Calculated properties

V2CS2 [R-3m]
functional: r²SCAN+rVV10
V 3d orbital occupancy per atom: 3.8
V 3d-band center vs. E_F (occupied states): -3.38 eV
C 2p orbital occupancy per atom: 3.3
C 2p-band center vs. E_F (occupied states): -4.63 eV
S 3p orbital occupancy per atom: 4.3
S 3p-band center vs. E_F (occupied states): -3.62 eV